Calculated properties

At the r2SCAN+rVV10 level, the etch step (*Si)(*SiH)SiF2 + H2O(g) → (*SiH)SiF2(OH) + *SiH (H2O breaking the Si-Si back bond; once the site has reacted with 1 HF) on hydrogen-terminated silicon (110) with one Si-H bond per top-layer atom (lateral cell size: 1.25 nm²) shows a zero-point contribution to the activation barrier measured from the adsorbed reactant of 0.02 eV, a vibrational zero-point correction to the saddle-point energy relative to the infinitely separated reactants of 0.07 eV, a vibrational zero-point correction to ΔE_ads of the unreacted molecule of 0.05 eV and a ΔE_ZPE for forming the product from the separated reactants of 0.01 eV.

At the B3LYP-D4/C-PCM with no outer waters level, the aqueous [MnCl2(H2O)4]⁺ ion (octahedral, S = 2) shows an O–H bond length for the most positively charged H of 0.973 Å, a zero-point energy (ZPE) of 264.4 kJ mol⁻¹ and a coordination number of Mn of 6.

According to transition-state theory on rev-vdW-DF2//r2SCAN+rVV10, the reaction Hf(OiPr)4 → C12H27HfO4* + H* (by C-H scission; Hf(OiPr)4 = tetraisopropoxohafnium) at a full inhibitor layer of aniline (bound by aniline → C6H6N* + ½ H2; 1.9 per nm²) on bare Ru(0001) (1.57 nm² cell, gas at 10 Pa) (remark: not checked against measurements; an unconfirmed saddle; with estimated vibrations) has an Arrhenius activation energy of the surface reaction starting from the adsorbed state at 250 °C of 0.94 eV, a common logarithm of the forward reaction rate coefficient (per second, from the adsorbed state) at 250 °C of 4.1, a log10(k_rev/s⁻¹) at 250 °C of 8.6 and a log10 of the fraction of impinging molecules that react at 250 °C of -1.0.

At the one-shot HSE06 on r2SCAN+rVV10 orbitals and geometries level, a slab model of the monoclinic HfO2 (111) surface (P21/c, free-standing, 5 cation layers) (double-sided H2O adsorption, 2 per side per 49 Å² cell) (remark: not checked against measurements; sensitive to the arrangement of H; the k-mesh can miss a band edge) shows a bulk-referenced electron affinity (average of the two surfaces) of 1.85 eV.

According to BEEF-vdW on rescaled rev-vdW-DF2 geometries, substitutional Br on one Si site 0.5 Å below the Si-terminated (112) surface of tetragonal MoSi2 (bromine relaxes away from the ideal site) (remark: the same calculation in rev-vdW-DF2 missed its lab check on pure metals) has a substitutional formation energy E_f (μ_Br from gaseous HBr minus 1/2 H2, μ_Si from bulk solid Si) of -0.40 eV and an energy change on moving the impurity to this site from an equivalent site 4.4 Å below the surface of -4.43 eV.

At the DLPNO-CCSD(T)/CBS//B3LYP-D4 plus ωB97M-V/SMD solvation level, the aqueous reaction CH3COOH + Ga(OH)2(NHGa(OH)2(H2O))(H2O) → Ga(OH)2(OC(O)(CH3))(H2O) + Ga(OH)2(NH2)(H2O) (pure water as a continuum only, non-dissociated solutes at 1 mol/L) (remark: checked against only a few measurements) shows a Gibbs free energy of reaction at 25 °C of -26.8 kJ mol⁻¹.

At the optB88-vdW//rev-vdW-DF2 level, an adlayer of CH on Si-terminated NiSi2(111) (1.15 nm² cell) (remark: not checked against measurements; the surface itself rearranges; lies above a mixture of thinner and denser layers in rev-vdW-DF2) shows an adlayer formation energy per adsorbate at 3.5/nm², with gaseous CH4 and H2 as reference states of 1.69 eV.

According to harmonic transition-state theory on RPBE//rev-vdW-DF2, surface decomposition of CH3I* to CH3* + I* on the Al termination of θ-CuAl2(001) has a log₁₀ of the forward rate constant kf (s⁻¹) at 200 °C of 4.9, a log₁₀ of the forward rate constant kf (s⁻¹) at 300 °C of 6.1, a log₁₀ of the forward rate constant kf (s⁻¹) at 400 °C of 7.0, a base-10 logarithm of the per-site reverse rate constant in s⁻¹ at 300 °C and unit coverages of -7.6 and a log₁₀ of the surface reaction probability per collision from the gas phase at 300 °C of -8.1.

At the ωB97M(2)//PBE0-D3(BJ) level, the gas-phase reaction Cu(iPr-amd)2 + H2O → Cu(OH)(iPr-amd) + HiPr-amd (iPr-amd: N,N'-diisopropylacetamidinato) (remark: not checked against measurements) shows a reaction enthalpy at 298 K of 47.5 kJ mol⁻¹.

At the PBEsol level, aluminum nitride (P6_3mc) (wurtzite, [2-1-10] tension at a fixed hydrostatic pressure of 4 GPa, other stress components relaxed, stress and strain relative to the hydrostatic state) shows a true axial stress σt under 14.2% tensile strain of 29.0 GPa and a true axial stress σt under 15% tensile strain of 28.6 GPa.

According to ωB97M-V/SMD//B3LYP-D4, the Si-N cleavage reaction in silicon nitride wet etching by aqueous HF2⁻ (model cluster Si(OH)3-N(SiH3)2) (3 extra explicit H2O, [etchant] = 1 M, associative pathway) (remark: this method missed its lab check) has an electronic energy of the pre-reaction complex with respect to the separated reactants of -58.8 kJ mol⁻¹, a TS1 electronic energy relative to the free reactants (Si-F bond forms) of -30.8 kJ mol⁻¹, an electronic energy of the first intermediate (adduct) relative to the separated reactants of -51.6 kJ mol⁻¹, a ΔE(TS2, H transfer) relative to separated reactants of -15.8 kJ mol⁻¹, an E_elec rel. to isolated reactants (2nd intermediate, adduct) of -64.7 kJ mol⁻¹ and an electronic energy of the silicon–nitrogen bond cleavage transition state (TS3) referenced to the infinitely separated reactants of -57.6 kJ mol⁻¹.

At the ωB97M-V//r2SCAN+rVV10 level, the reaction C4H11N* → C4H8 + H2N* + H* at a full inhibitor layer of butylamine (bound by BuNH2 → C4H11N*; 1.7 per nm²) on amorphous Si3N4 with 4.3 NH2 and 4.3 NH per nm² (1.16 nm² cell) (remark: r2SCAN+rVV10 missed its lab check on layers' densities and losses; its edge-sharing tetrahedra may be unusually reactive; one patch of a glass that a learned potential made; other bonds change too; the slab has a lower form) shows a highest barrier measured from an on-path minimum of 1.70 eV and a by-product desorption energy of 0.53 eV.